PET-OMAD-S (machine-learned potential) run on TiSi3O8 [P2/m] finished: V/N = 8 Å³/atom
DFT-LDA run on orthorhombic Sr2BiTaO6 [Pmm2], pressure: 2 GPa finished: V/N = 16 Å³/atom
GFN1-xTB (tight binding) run on W4Se7Te [P3m1], -3.6% biaxial strain in the (0001) plane, other dimensions held finished: frequency of the lowest Γ-point optical mode (negative values denote imaginary frequencies) = 22.52 1/cm
r²SCAN run on tetragonal Tc2Al [I4/mmm], -0.75% uniaxial deformation along [001] finished: computed energy gap = 0.0 eV